Calculated properties

Within r2SCAN+rVV10 with HSE06 band edges, V on Cd's site in Cd4BeSe5 (I-4) is found to have a charge-state transition level (+/0) referenced to the VBM of 1.36 eV and a charge-state transition level (+/0) under the CBM of 0.61 eV. Aluminum on the magnesium site in Ca5MgTe6 (C2/m) was studied in r2SCAN+rVV10 with HSE06 band edges, where its charge-state transition level (+/0) referenced to the VBM equals 1.29 eV, its charge-state transition level (+/0) under the CBM equals 1.08 eV, its charge-state transition level (0/−) referenced to the VBM equals 1.67 eV and its charge-state transition level (0/−) under the CBM equals 0.70 eV. Within r2SCAN, a random substitutional alloy of PdSe0.5S0.5 (P4_2/m) is found to have a ΔHf of -0.42 eV atom⁻¹. A dilute Si solute in Zr4Fe2N (Fd-3m) was studied in r2SCAN (remark: it replaces Fe; with a chemical potential of -0.3 eV for the replaced atom), where its solution enthalpy referenced to the pure solute element equals -1.83 eV. Within r2SCAN, Ta3O7F (010) (Cmmm) (O termination above Ta, from the bulk band edges) is found to have an EA of 3.83 eV. Within r2SCAN, high-temperature lanthanum orthoborate (001) (2 O termination above La) is found to have an ESS − EV (filled surface states) of 0.26 eV and an isotropic surface stress f (tensile positive) of 1.9 N/m. Within HSE06 on a learned potential's paths, barium vacancy diffusion in Ba5Ta4O15 (P-3m1) (ion charge: 2, path: the easiest) is found to have a migration barrier Em of 0.99 eV. The (001) surface plane of claudetite II (arsenious oxide) (P2_1/c) (AsO termination above AsO and O) was studied in r2SCAN+rVV10, where its γ_surf equals 0.16 J/m2.